An In atom (bonded to 6 O; 3.71 Å from the defect) at an O vacancy holding one H (charge +1; as H on metal; the missing O was bonded to 3 In and 1 Ga; nearest metals Ga at 1.9 Å, In at 2.2 Å, In at 2.4 Å, In at 2.6 Å and Ga at 3.6 Å) in amorphous InGaZnO4 was studied in r2SCAN (remark: such values missed their lab check, which had only other elements; a learned potential made the glass), where its quadrupole coupling C_Q of ¹¹⁵In equals 165 MHz and its field-gradient asymmetry η equals 0.34.